reaction HfCp2Cl2(g) + SiCl4(g) + 8 H2(g) → HfSi(s) + 5 C2H4(g) + 6 HCl(g) by r2SCAN+rVV10//rev-vdW-DF2 (remark: this method missed its lab check, putting depositions too far uphill) -> reaction energy without zero-point or thermal corrections 6.65 eV, ΔrG at 200 °C, pi = 1 bar for every gas 5.56 eV, ΔrG at 300 °C, pi = 1 bar for every gas 5.20 eV, ΔrG at 400 °C, pi = 1 bar for every gas 4.87 eV